GeMoSi (P4/nmm) by phonons alone in r2SCAN, at 300 K → mean free path of electrons at 300 K 31.1 nm
AsPd$_5$Tl (P4/mmm) by phonons alone in PBEsol, at 300 K → mean free path of electrons at 300 K 29.9 nm
TcZr (Pm-3m) by phonons alone in PBEsol, at 300 K → mean free path of electrons at 300 K 9.2 nm
La2Cu2Br (P-6m2) by phonons alone in PBEsol, at 300 K → mean free path of electrons at 300 K 2.3 nm
antiperovskite CLa$_3$Sn by phonons alone in r2SCAN, at 300 K → mean free path of electrons at 300 K 2.8 nm
Hf2GaSb3 (P-4m2) by phonons alone in PBEsol, at 300 K → mean free path of electrons at 300 K 8.6 nm
CuIn (P6/mmm) by phonons alone in PBEsol, at 300 K → mean free path of electrons at 300 K 14.1 nm
LaRuIrBe2 (I-4m2) by phonons alone in PBEsol, at 300 K → mean free path of electrons at 300 K 5.7 nm
AuBaTl$_3$ (I4mm) by phonons alone in PBEsol, at 300 K → mean free path of electrons at 300 K 3.9 nm
SrTl$_3$ (P6$_3$/mmc) by phonons alone in PBEsol, at 300 K → mean free path of electrons at 300 K 3.9 nm
Pt$_2$Ta (Cmcm) by phonons alone in PBEsol, at 300 K → mean free path of electrons at 300 K 8.0 nm
HTa (P3$_1$21) by phonons alone in PBEsol, at 300 K → mean free path of electrons at 300 K 11.2 nm